- indium zinc oxide (amorphous, 1 In per 3 Zn), In atom (neighbours O at 2.09, 2.09, 2.11, 2.17 and 2.43 Å; nearest metal Zn at 2.83 Å; 4.85 Å from the defect) at an O vacancy holding one H (charge 0; as H on metal; the missing O was bonded to 4 Zn; nearest metals Zn at 1.9 Å, Zn at 2.1 Å, Zn at 2.1 Å, Zn at 2.7 Å and Zn at 3.3 Å): LAK on r2SCAN geometries (remark: not checked against measurements; a learned potential made the glass; the structure isn't a minimum in HSE06; it may ionize in a larger cell; the isotropic part lacks core polarization; this form is never the stable one in HSE06) ¹¹⁵In Fermi contact hyperfine coupling 96.0 MHz, principal ¹¹⁵In hyperfine coupling constant of least magnitude 94.0 MHz, second-strongest principal hyperfine coupling to the indium-115 nucleus 95.0 MHz, principal value of A(¹¹⁵In) with the largest magnitude 98.0 MHz
- non-crystalline In–Ga–Zn oxide with [In]:[Ga]:[Zn] = 1:3:6, O atom (bonded to 2 In and 2 Zn; 2.66 Å from the defect) at an O vacancy holding two H (charge 0; as two H on metals; the missing O was bonded to 3 In and 1 Zn; nearest metals Zn at 2.3 Å, In at 2.3 Å, In at 2.4 Å, In at 2.5 Å and In at 3.0 Å): r2SCAN (remark: not checked against measurements; a learned potential made the glass; with the core hole its sign may differ) initial-state O 1s core-level binding energy shift relative to the O average in the defect-free film 0.02 eV, initial-state chemical shift of the O 1s XPS binding energy from the same atom's defect-free value 0.28 eV
- beta-Ga2O3, point defect Sr_Ga, Ga site in a shell of 6 O, mean radius 2.00 Å, charge states +1 and 0 with net moments of 2 μB and 1 μB respectively, the 0 state being metastable: r2SCAN (remark: the same atoms are lower as another defect; one charge would lose its carrier to a band) generalised configuration coordinate offset ΔQ between the +1 and 0 charge states 2.11 amu^½ Å, maximum displacement of any atom between the q = +1 and q = 0 geometries 0.17 Å
- HfO2:Sr (Pca2₁, 6.25% cation-site substitution, 3.12% of O sites vacant for charge balance), 0% biaxially strained (111) film, disorder represented by a single Hf30Sr2O62 SQS, concerted polarization flip along the tetragonal pathway: LDA (remark: not checked against measurements; the tetragonal structure is distorted) ΔEsw (switching barrier) 67.8 meV per formula unit, ΔE(reversed − initial), same dopant site occupancy 66.5 meV per formula unit, Psp (half the switching charge along c) 43.8 μC cm⁻²
- reaction Ru(dmbd)(CO)3* → Ru(CO)3* + dmbd* on Al/Ru-terminated RuAl(110), dmbd: 2,3-dimethylbutadiene: harmonic transition-state theory on rev-vdW-DF2 (remark: this method missed its lab check on barriers; only an estimate, as no saddle converged) decadic logarithm of the forward rate coefficient in s⁻¹ at 200 °C 0.7, decadic logarithm of the forward rate coefficient in s⁻¹ at 300 °C 3.1, decadic logarithm of the forward rate coefficient in s⁻¹ at 400 °C 4.7, log10 of the backward rate constant in site⁻¹ s⁻¹ at 300 °C and unit coverages -8.1, log10 of the probability of reaction per surface impingement from the gas at 300 °C 0.0
- non-crystalline In–Ga–Zn oxide with [In]:[Ga]:[Zn] = 2:1:1, O vacancy with one H 2.0 Å away (charge 0; as H on metal; the missing O was bonded to 2 In and 2 Zn; the metals nearest to the vacant site are In at 2.1 Å, In at 2.2 Å, Zn at 2.2 Å, Zn at 2.4 Å and Zn at 3.4 Å): LAK on r2SCAN geometries (remark: not checked against measurements; a learned potential made the glass; it may ionize in a larger cell; this form is never the stable one in HSE06) second-moment width √M2 of the full In, Ga and H ESR hyperfine envelope 224.2 mT, standard deviation σ of the entire In, Ga and H hyperfine pattern in ESR after removing the nucleus with the largest contribution 64.6 mT, spin participation ratio (as a fraction of a cell of about 170 atoms) 0.082
- monoclinic HfO2(001)/amorphous SiO2 stack, Si atom (bonded to 3 O at 1.62 to 1.71 Å and 1 Si at 2.36 Å; 1.4 Å from the defect's centre; 1.5 Å into the amorphous SiO2 from the interface) at an O vacancy (charge 0; 2.0 Å into the amorphous SiO2 from the interface) in a stack: r2SCAN ΔSCF on HSE06 geometries (remark: atoms' shifts narrowly missed their lab check; one small model of the interface; the frozen core made Si's shifts 12% too large in test molecules) Si 2p core-level shift relative to the same atom in the defect-free structure -1.05 eV
- monoclinic HfO2, F_i–Ca_Hf pair, M_tot = 0 μ_B at q = -1, M_tot = 1 μ_B at q = -2: HISS (remark: the same atoms are lower as another defect; a lower electronic state was found; it has rearranged away from the named sites; one charge is never the lowest (negative U); the host also self-traps holes; from an extrapolated curve; such barriers missed their lab check, and real ones can be far lower) Eb (Marcus), hole capture, q = -2 0.04 eV